Calculated properties

When Sc3AsS2Se4 (Cm) is calculated with HSE06+D3(BJ), the theoretical energy band gap is 1.34 eV.

When orthorhombic Al3 Hf1 Ni1 Rh2 Ti2 (Amm2, #38) is calculated with AM05, the theoretical energy band gap is 0.00 eV.

When trigonal Cs1 F6 Hg1 Li1 (P312, #149) is calculated with MS0, the theoretical energy band gap is 0.00 eV.

When orthorhombic SiO<sub>2</sub> (silicon dioxide) (C222<sub>1</sub>, #20) (+1.5% [001] uniaxial strain) is calculated with r2SCAN+D3(BJ), the theoretical energy band gap is 6.36 eV. Measurements on unstrained SiO2 (quartz, P3121) find a band gap of 9.0 eV (approximate).

When monoclinic Al2 As2 Ga1 In1 Sb2 (Pm, #6) is calculated with LDA (remark: doubtful: the gap is so narrow that the bands may be crossed or inverted), the theoretical energy band gap is 0.06 eV.

We ran LDA on monoclinic P4 Se1 Te5 (C2/m, #12) and found that its theoretical energy band gap is 0.00 eV.

We ran AK13 on rhombohedral BaTiO<sub>3</sub> (barium titanium oxide) (R-3, #148) and found that its theoretical energy band gap is 3.86 eV. In experiments on BaTiO3 (tetragonal, P4mm), the band gap is 3.3 eV.

When WVSi2 (P-6m2) is calculated with PBEsol+DMFT, the theoretical energy band gap is 0.00 eV.

We ran DD-RSH-CAM on SrCu2S2 (P-3m1) and found that its theoretical energy band gap is 2.77 eV.

When rhombohedral Al3 La1 Pt4 (R-3m, #166) ((11-20) plane strained biaxially by +0.75%) is calculated with PBEsol, the theoretical energy band gap is 0.00 eV.

We ran HSE06 on orthorhombic Mg1 Te3 Zn2 (Imm2, #44) and found that its theoretical energy band gap is 2.46 eV.

When triclinic Ge3 Hf1 O12 Sr4 (P-1, #2) (cell parameters taken from Ca<sub>4</sub>HfGe<sub>3</sub>O<sub>12</sub>) is calculated with evGW0@r2SCAN, the theoretical energy band gap is 5.66 eV.

We ran HISS on orthorhombic Cu1 Ru1 W2 (Cmmm, #65) and found that its theoretical energy band gap is 0.00 eV.

We ran LDA on trigonal Se1 Te7 Zn8 (P3m1, #156) and found that its theoretical energy band gap is 0.62 eV.

When AlBP2 (Pmn21) (+2.4% uniaxial strain along [001]) is calculated with GW (G0W0 from r2SCAN), the theoretical energy band gap is 1.56 eV.

We ran TASK on BaCu2S2 (I41/amd) (-3% biaxial strain in the (001) plane) and found that its theoretical energy band gap is 2.41 eV. Experiment gives unstrained BaCu2S2 (α, Pnma) a band gap of 2.3 eV.